Computed values

NbRu₅Ga₄ (P4/mmm, tetragonal) / DFT-r2SCAN / Nb 4d partial density of states at the Fermi level per eV per Nb atom 0.20 / Ru 4d partial density of states at the Fermi level per eV per Ru atom 0.94 / Ga 4s partial density of states at the Fermi level per eV per Ga atom 0.008 / Ga 4p partial density of states at the Fermi level per eV per Ga atom 0.12
MgCuGe (I4/mmm, tetragonal) / DFT-r2SCAN / Cu 3d partial density of states at the Fermi level per eV per Cu atom 0.080 / Ge 4s partial density of states at the Fermi level per eV per Ge atom 0.045 / Ge 4p partial density of states at the Fermi level per eV per Ge atom 0.37